First-principles data

compound & space group & method & wavelength of the dip in R(λ) [nm] & reflectivity at the bottom of the spectral dip [%] \\
\hline
La2TiPt4Si3 & P-4m2, No. 115 & r2SCAN & 540 & 40 \\
Ta2NbMo & F-43m & r2SCAN & 440 & 53 \\
Ca2MgAu3Ge4 & P-4m2 & r2SCAN & 470 & 43 \\
TiPd6Ag & P4/mmm & r2SCAN & 440 & 63 \\
AuZn8Ga2 & C2/m, No. 12 & r2SCAN & 610 & 75 \\
BaLa5Se6 & C2/m, No. 12 & r2SCAN+rVV10 & 430 & 7 \\
ScPdZn11 & C2/m & r2SCAN & 510 & 54 \\
SrAuSi2 & P21/m, No. 11 & r2SCAN & 490 & 44 \\
Sc4Rh2PdIn & R-3m, No. 166 & r2SCAN & 480 & 31 \\
yttrium dialuminide & P63/mmc, No. 194 & r2SCAN & 400 & 52 \\
LiGe & I41/a, No. 88 & r2SCAN & 420 & 48 \\
ScTiRuRh & P4mm & r2SCAN & 420 & 48 \\